Computed values

mTASK predicts that an intermetallic Sr2Au2Bi(110) slab in #65 (13.5 Å film) (remark: doubtful) has a work function of 1.6 eV. r²SCAN gives a neutral Sc vacancy (next to 1 Ga, 4 Ru, 6 Sc and 3 Sn) in Sc4Ru2GaSn in R-3m (32-atom cell) an average nearest-neighbor outward relaxation at the defect site of -0.167 Å and a displacement d_max of the most displaced host atom of 1.135 Å. PBEsol gives the neutral Rb vacancy in intermetallic RbSnBi in #186 (24-atom cell, from the pure elements) an E_f of 1.6 eV. PBEsol predicts that the (10-10) surface of Ca4RhAu3 in R-3m (5.7 Å film) (remark: doubtful) has an electronic DOS in a window of about ±0.2 eV centered on the Fermi energy of 0.436 states/eV per atom.